First-principles data

Crystal; Symmetry; System; Theory; Result
ordered LaPdSi1.5Ge0.5; #38; -; r2SCAN; volume 20 Å³ per atom
Co4PdSc5 (110); #123; film thickness 4.3 Å; r2SCAN; surface energy 1.6 J/m²
MoSi2-type Al2Os (001); -; film thickness 16.6 Å; rSCAN; work function 3.3 eV
CrFe3Ta4; #123; point defect v_Fe[0] (site 1 of 2), relative to the pure elements, supercell of 32 atoms; PBEsol; formation energy 1.6 eV
Ir3Y5; #9; -; PBEsol; density of states within about 0.4 eV of the Fermi level 0.739 states/eV per atom
CsFS2Th (010); #11; film thickness 4.2 Å; r2SCAN; electron affinity 1.9 eV
VMo4Si10; I4/mmm; Sb substituting for Si (site 5 of 5), 10% Sb; TM; density of states within about 0.4 eV of the Fermi level 0.192 states/eV per atom
ordered CuIn0.5Al0.5S2; #121; -; PET-MAD-S 1.6 (machine-learned potential); volume 20 Å³ per atom